Simulation summary

Q: What does r²SCAN+rVV10 give for a loss peak (mostly the O-H stretch of hydrogen-bonded OH bonded to Si; the higher in wavenumber of 2 such) in the infrared difference spectrum (after less before, reacting groups only, field normal to the surface, 20 cm-1 line width) of the step Hf-O-H* + SiH(NMe2)3 → Hf-O-SiH(NMe2)2* + HNMe2 (earlier: HfCl4 binds at O-H and loses Cl as HCl, then H2O replaces the grafted group's Cl with OH, releasing HCl (three times)) on hydroxylated α-cristobalite SiO2(101) (single silanols, 4.9 OH/nm²) (1.6 nm² supercell) (remark: not checked against measurements; the product may have lower forms)?
A: The loss of infrared intensity per cell, expressed as that of a single line of equal height is 380 km/mol.